DFT results

amorphous In-Zn oxide (In:Zn = 5:1), O atom (neighbours In at 2.08 Å (which has 6 O), In at 2.09 Å (5 O), In at 2.17 Å (5 O); 2.35 Å from the defect) at interstitial H (charge -1; as H on metal; nearest metals Zn at 1.7 Å, In at 1.9 Å, In at 2.3 Å, In at 3.1 Å and In at 3.4 Å) / DFT (r2SCAN) (remark: such values missed their lab check; a learned potential made the glass; usually not the lowest form at this charge; the sign means little, as η is near 1) / NQCC C_Q for ¹⁷O: -2.67 MHz / quadrupole asymmetry parameter η: 0.95